DFT results

At the DD-PBE0 level, cubic PdRb2H6 [Fm-3m, cubic] (under 3 GPa) shows a calculated smallest direct gap of 5.747 eV.
According to r²SCAN+D3(BJ), ZnGa2ZrN4 [I-4] has a lowest optical phonon at the zone centre (negative if imaginary) of 170.3 cm⁻¹, a mean electronic relative permittivity of 6.207, a long-wavelength refractive index (mean over directions) of 2.491 and a birefringence (extraordinary less ordinary index) of -0.047.
According to GGA-PBEsol, Tl2PdCl3Br [Amm2] has a volume of 30.3 Å³ per atom.
At the GGA-PBEsol level, Ir6SiGe [I-42m] (+2.25% uniaxial strain along [001]) shows a volume of 14.0 Å³ per atom.